Simulation summary

Q: What does optB88-vdW//r²SCAN+rVV10 give for the reaction ethanedithiol → C2H5S2* + H* (by S-H scission; ethanedithiol = 1,2-ethanedithiol) on bare Ru(0001) surface (simulation cell cross-section 1.01 nm²) (remark: not checked against measurements)?
A: The reaction energy from the separated reactants to the adsorbed products, with the surface annealed is -3.63 eV.